When gaseous ScMe2(OH)⁺ (doublet, cation of: hydroxodimethylscandium) is calculated with ωB97X-D3(BJ), the shortest center-to-ligand Sc-C distance is 2.107 Å, the longest Sc–C distance from the central atom to a ligand is 2.536 Å, the distance between Sc and O is 1.799 Å, the angle C-Sc-C is 106 deg, the smallest ∠(C–Sc–O) is 110 deg and the ∠(C–Sc–O)_max is 112 deg. We ran PBE0-D3(BJ) on gaseous ScCp2(OSiMe3) and found that its r_min(Sc–C), centre to ligand is 2.470 Å, its longest scandium-carbon distance from centre to ligand is 2.490 Å, its central-atom-to-ligand Sc-O distance is 1.903 Å, its q(Sc) of the central atom, IAO is 1.36 e and its Q_Bader of the central Sc is 1.92 e. When gaseous ScCp2(OMe) is calculated with PBE0-D3(BJ), the r_min(Sc–C), centre to ligand is 2.474 Å, the longest scandium-carbon distance from centre to ligand is 2.497 Å, the central-atom-to-ligand Sc-O distance is 1.887 Å, the q(Sc) of the central atom, IAO is 1.34 e and the Q_Bader of the central Sc is 1.90 e. When gaseous Sc(dmp)3 (dmp: 3-dimethylaminopropyl) is calculated with PBE0-D3(BJ), the r_min(Sc–C), centre to ligand is 2.268 Å, the longest scandium-carbon distance from centre to ligand is 2.291 Å, the r_min(Sc–N), centre to ligand is 2.451 Å, the longest scandium-nitrogen distance from centre to ligand is 2.678 Å, the q(Sc) of the central atom, IAO is 1.33 e and the Q_Bader of the central Sc is 1.95 e. We ran PBE0-D3(BJ) on gaseous ScCp2(hmds) (hmds: bis(trimethylsilyl)amido) and found that its r_min(Sc–C), centre to ligand is 2.474 Å, its longest scandium-carbon distance from centre to ligand is 2.506 Å, its central-atom-to-ligand Sc-N distance is 2.062 Å, its q(Sc) of the central atom, IAO is 1.31 e and its Q_Bader of the central Sc is 1.88 e. When gaseous ScCp2(SMe) is calculated with PBE0-D3(BJ), the r_min(Sc–C), centre to ligand is 2.448 Å, the longest scandium-carbon distance from centre to ligand is 2.465 Å, the central-atom-to-ligand Sc-S distance is 2.427 Å, the q(Sc) of the central atom, IAO is 1.21 e and the Q_Bader of the central Sc is 1.80 e.